Simulation summary

According to DFT-r2SCAN, an O atom (bonded to 1 Ga and 3 Zn; 2.64 Å from the defect) at an O vacancy holding one H (charge -1; as H on metal; the missing O was bonded to 1 In, 1 Ga and 2 Zn; nearest metals Zn at 1.8 Å, In at 2.0 Å, Ga at 2.2 Å, Zn at 2.3 Å and In at 3.4 Å) in amorphous InGaZnO4 (cooled at 270 K/ps) (remark: not checked against measurements; a learned potential made the glass; it may ionize in a larger cell; metals trap two of the electrons, and in HSE06 such forms are almost never as stable as charge +1; includes a lasting rearrangement of the glass; without the cell's charged background, about 0.2 eV higher per unit of positive charge; with the core hole its sign may differ) has an initial-state ΔBE(O 1s) vs. the O mean in the defect-free film of -0.05 eV and an initial-state ΔBE(O 1s) vs. the same atom without the defect of -0.29 eV.

According to HSE06 on r²SCAN+rVV10 geometries, polar Pca2₁ orthorhombic HfO2 (film constrained in plane to the (111) net of the polar phase, biaxially strained by 0%, in its own energetically favored orientation) (remark: not checked against measurements) has a HOMO offset relative to the polar Pca2_1 film, with levels aligned at the anions of 0.00 eV and a CBM relative to the polar Pca21 film's CBM, anion-aligned of 0.00 eV.

At the scalar-relativistic r²SCAN level, a single gas-phase pair of neutral In and Hg atoms (lowest-energy electronic solution found) shows a gap from the lowest to the next electron configuration found with the atoms 0.4 Å apart of 0.81 eV, a gap from the lowest to the next electron configuration found with the atoms 0.5 Å apart of 0.55 eV, a gap from the lowest to the next electron configuration found with the atoms 0.6 Å apart of 0.54 eV, a gap from the lowest to the next electron configuration found with the atoms 1 Å apart of 0.68 eV, a gap from the lowest to the next electron configuration found with the atoms 1.2 Å apart of 0.13 eV and a gap from the lowest to the next electron configuration found with the atoms 1.4 Å apart of 0.44 eV.

According to r²SCAN+rVV10, Hf(OiPr)4 adsorbed on Si(100)-(2×1), with one OH and one H on each dimer, and every OH on the same side of the row (coverage 0.42 per nm², intact) has a surface preparation energy (distortion to the adsorption geometry) of 0.14 eV, a ΔE_def of the adsorbate of 0.44 eV, an adsorbate-surface interaction energy E_int at the adsorbed geometry of -2.02 eV and a ΔE_c,nl on adsorption (nonlocal dispersion term) of -0.68 eV.